Simulation summary

Within HSE, K3GeTe3 (space group C2/c) is found to have a computed bandgap of 1.95 eV.

Within r²SCAN+U+rVV10, K3AgCu2Cl8 (space group C2/m) is found to have a computed bandgap of 0.35 eV.

Cu(O₂)(SeO₃) (space group P2₁/c) was studied in HSE, where its computed bandgap equals 3.36 eV.

Within r²SCAN, Sc₅Ni₂In₄ (space group Pbam) is found to have a computed bandgap of 0.00 eV.

Within HSE, CaNi3Si2 (space group P6/mmm) is found to have a computed bandgap of 0.00 eV.

Within HSE, Rb₂K₅O₂I₃ (space group I4/mmm) is found to have a computed bandgap of 2.40 eV.

Within r²SCAN, Ca₃SiP₄ (space group Pnma) is found to have a computed bandgap of 1.53 eV.

Within HSE, PdAu₆In₂ (space group C2/m) is found to have a computed bandgap of 0.00 eV.

Within HSE, WCrMnAl (space group F-43m) is found to have a computed bandgap of 0.00 eV.

When La2S3 (phase not stated) is measured, the band gap is 2.91 eV. La₂S₃ (space group P2₁/m) was studied in HSE, where its computed bandgap equals 2.01 eV.

Within HSE, Mg2NbVO6 (space group R3) is found to have a computed bandgap of 2.83 eV.

PdSe₂Cl₂ (space group C2/m) was studied in HSE, where its computed bandgap equals 0.57 eV.